{"formula": "S phase (MgCuAl₂)", "case": "neutral Al self-interstitial, 32-site supercell, all Δμ = 0 relative to the elemental phases", "xc": "MACE-MPA-0 (machine-learned potential)", "energy of formation [eV]": 1.76}
{"formula": "ZrTa₃C₄", "sg": "P2₁/m", "case": "neutral C vacancy defect (next to 5 Ta and 1 Zr), 32-site supercell, all Δμ = 0 relative to the elemental phases", "xc": "MACE-MPA-0 (machine-learned potential)", "energy of formation [eV]": 0.68}